Q: What does r2SCAN give for KZnBr3·2H2O (space group P21/c)?
A: The ΔHf is -1.2 eV per atom.

Q: What does r2SCAN give for BaSrSiO4 (space group P212121)?
A: The average volume per atom is 15 A^3/atom.

Q: What does r2SCAN give for orthorhombic Ni₅Mn₂As₃ (space group Cmc2₁, orthorhombic)?
A: The plasma energy ħω_p is 2.71 eV, the root-mean-square Fermi velocity is 2.67 ×10⁵ m/s, the interconnect figure of merit ρλ is 20.2 ×10⁻¹⁶ Ω m², the ωp,min is 1.88 eV, the ωp,max is 3.36 eV and the product of resistivity and electron mean free path along the most favourable axis is 13.2 ×10⁻¹⁶ Ω m².

Task: estimate the r2SCAN result for La3AgAu2 (space group P4/mmm).
Answer: 5d-projected electron count per La site in the occupied bands 2.2, DOS-weighted average of E − EF over occupied La 5d states -2.18 eV, 4f-projected electron count per La site in the occupied bands 0.2, DOS-weighted average of E − EF over occupied La 4f states -1.88 eV, 4d-projected electron count per Ag site in the occupied bands 9.7 and DOS-weighted average of E − EF over occupied Ag 4d states -5.03 eV

Q: What does r2SCAN give for tetragonal Ga₆ZnLa (space group P4/mmm, tetragonal)?
A: The La 5d contribution to N(EF) in states per eV per La atom is 0.36, the La 4f contribution to N(EF) in states per eV per La atom is 0.19, the Zn 3d contribution to N(EF) in states per eV per Zn atom is 0.012, the Ga 4s contribution to N(EF) in states per eV per Ga atom is 0.068 and the Ga 4p contribution to N(EF) in states per eV per Ga atom is 0.20.

Q: What does r2SCAN give for hexagonal NiV₄GeC₂ (space group P6̄m2, hexagonal)?
A: The ΔHf is -0.4 eV per atom.

Task: estimate the r2SCAN result for tetragonal AuRhBaP (space group P4/nmm, tetragonal).
Answer: absorption cross section per unit volume of a small sphere in water from 400 to 700 nm 22 μm²/μm³ and absorption cross section per unit volume of a small sphere in water from 700 to 1350 nm 7.4 μm²/μm³

Q: What does GW (G0W0@r2SCAN) give for tetragonal BeAg₂SiS₄ (space group I4̄, tetragonal)?
A: The calculated VBM–CBM gap is 3.6 eV.

Task: estimate the r2SCAN+rVV10 result for monoclinic Cu₂Pb₃I₈ (space group C2/m, monoclinic).
Answer: band center ε_5p − E_VBM of occupied I states -2.31 eV

Q: What does r2SCAN give for Sn4O(PO4)2 (space group P-1)?
A: The average atomic basin volume of tin from Bader analysis is 25.9 Å³, the average atomic basin volume of phosphorus from Bader analysis is 2.8 Å³ and the average atomic basin volume of oxygen from Bader analysis is 16.8 Å³.

Task: estimate the r2SCAN+rVV10 shifted to the HSE06 gap result for orthorhombic iron telluride (FeTe) (space group Cmme, orthorhombic).
Answer: n (E ∥ a, λ = 589 nm) 5.71, RI at 589 nm (along b) 4.21 and refractive index along the c axis at 589 nm 3.80

Q: What does r2SCAN+rVV10 give for Sr2PdBi3 (space group Pmm2)?
A: The N(EF) including spin-orbit coupling is 0.31 per eV per atom.